Calculated properties

formula; space group; case; method; remark; result; experiment
Ag₂ZnSiTe₄; I4̄2m; -; GGA-PBEsol; without LO-TO splitting; highest zone-center phonon frequency 339 cm-1; -
Cr2CoAl3; P4/mmm; -; r2SCAN meta-GGA; not the ground state; "density of states within about 0.2 eV of the Fermi level 0.365 states/eV per atom; spin polarisation near the Fermi level -40.61 %; largest spin moment on one atom 2.687 μB"; -
vanadium phosphide; I4₁md; -; r2SCAN meta-GGA; -; "density 5.163 g/cm³; mean distance to the nearest neighbour 2.375 Å; lattice constant a 3.156 Å; lattice constant c 10.58 Å; mean distance from the P site to its 6 nearest neighbours 2.388 Å"; VP (hexagonal, P63/mmc): density = 5 g/cm³ (theoretical density)
Au2HgSiS2Se2; C2; -; DD-RSH-CAM+SOC; -; theoretical smallest direct gap 2.558 eV; -
AlSiP; P3m1; -; GGA-PBEsol; -; volume 20.4 Å³/atom; -
TiAuGa; F-43m; -; DD-r2SCANH; -; theoretical band gap 0.90 eV; -
ScGaCO; P63mc; -; MACE-MPA-0 (machine-learned potential); -; volume 12.0 Å³/atom; -
ordered MgS₀.₈Te₀.₂; I4̄m2; +1% (001) biaxial strain; DFT-LDA; -; theoretical smallest direct gap 1.839 eV; -
MgCdPd₃Si; R3m; uniaxial [11̄00] strain of +1.6%; vdW-DF3-opt2; -; "density of states within about 0.2 eV of the Fermi level 0.224 states/eV per atom; energy relative to the unstrained cell 1.754 meV/atom; uniaxial stress, positive in tension 2.240 GPa"; -
HfCuGa5; P4/mmm; -; WC; -; theoretical band gap 0.00 eV; -
Ba₂Mg₂As₂O; I4/mmm; -; r2SCAN meta-GGA; -; theoretical smallest direct gap 0.781 eV; -
zinc-blende aluminum arsenide; -; -; GGA-PBEsol; -; static dielectric constant 11.5; static permittivity = 10.1 (zincblende, 298 K)
ordered Mg₀.₇₅Cd₀.₁₂₅Zn₀.₁₂₅; I4/mmm; -; GGA-PBEsol; -; "lowest optical phonon at the zone centre (negative if imaginary) 77.26 cm⁻¹; resistivity from phonons at 300 K (in the basal plane) 5.227 μΩ cm; resistivity from phonons at 300 K (along c) 5.150 μΩ cm; electron-phonon coupling constant λ 0.350; electrons' mean free path at 300 K 17.20 nm"; -
YLuV₂Se₈; I4̄; -; rSCAN; doubtful: it includes the strain energy of another functional's geometry; formation energy -1.07 eV/atom; -
YAgAs; P63/mmc; on the lattice of YPdAs; DFT-LDA; -; density of states within about 0.2 eV of the Fermi level 0.556 states/eV per atom; -
PtNi₂Si₃; P4/mmm; -; r2SCAN meta-GGA; -; volume 12.1 Å³/atom; -
Zr₂SnN; R3m; -; GGA-PBEsol; doubtful; resistivity times mean free path, ρλ (along c) 26.52 10⁻¹⁶ Ω m²; -
Si₃C₂; Cm; -; r2SCAN meta-GGA; -; "lattice constant a 17.97 Å; lattice constant b 2.940 Å; lattice constant c 4.668 Å; density 3.018 g/cm³; mean distance to the nearest neighbour 1.854 Å; β of the conventional cell 104.9 °"; -
δ-Al₃Ni₂; -; -; GAM; -; lowest optical phonon at the zone centre (negative if imaginary) 206.4 cm⁻¹; -
LiCaRuGa₃; R3m; (0001) plane strained biaxially by +1.5%, remaining dimensions unchanged; r2SCAN+SOC; -; "density of states within about 0.2 eV of the Fermi level 0.596 states/eV per atom; energy relative to the unstrained cell 4.290 meV/atom; mean in-plane stress, positive in tension 2.513 GPa"; -
Ti₆HfNb₂In₃; Cmmm; +2.4% (001) biaxial strain; r2SCAN meta-GGA; without LO-TO splitting; highest zone-center phonon frequency 242 cm-1; -
Co₃In₂Ge; Cmmm; -; DFT-LDA; -; density of states within about 0.2 eV of the Fermi level 0.690 states/eV per atom; -
SrPdCd₄; P6̄m2; cell parameters taken from SrPdAg₄; HSE06 hybrid DFT; -; density of states within about 0.2 eV of the Fermi level 0.433 states/eV per atom; -
Pb₇S₅Se₂; R3̄m; -; r2SCAN+SOC; -; formation energy -0.57 eV/atom; -
PbHgS₂; Pmc2₁; -; GGA-PBEsol; doubtful; hole mass (harmonic mean over directions) 0.939 m_e; -
SrLaAgSSe₂; Cmcm; -; vdW-DF-C09; doubtful: it includes the strain energy of another functional's geometry; formation energy -1.74 eV/atom; -
Ba2CaSe3; P-3m1; on the lattice of Ba2CaTe3; r2SCAN meta-GGA; -; "mean distance to the nearest neighbour 3.390 Å; mean distance from the Se site to its 6 nearest neighbours 3.422 Å"; -
ordered Ga₀.₂₅Al₀.₇₅P₀.₇₅As₀.₂₅; Pmm2; -; HSEsol; -; theoretical band gap 1.99 eV; -
Ti₂TaAl₃; P2/m; -; r2SCAN meta-GGA; -; density of states within about 0.4 eV of the Fermi level 0.638 states/eV per atom; -
Mg2SnGeAs2P2; C2; -; GGA-PBEsol; -; formation energy -0.27 eV/atom; -
AlB₄N₅; I4̄; (001) plane strained biaxially by +4.5%, remaining dimensions unchanged; DSH; -; theoretical band gap 5.53 eV; -
PtNi₄; I4/m; -; HSE06 hybrid DFT; -; volume 12.3 Å³/atom; -